First-principles data

HSE06-D3(BJ) on r2SCAN+rVV10 geometries gives a parallel bilayer of BN midway between Ab Bc and Ab Ca stacking (+1% equibiaxial strain, bottom-up stacking notation, uppercase anions) (remark: not checked against measurements; sensitive to the layer spacing, which this method didn't relax) an energy relative to Ab Bc stacking of 3.75 meV per unit cell.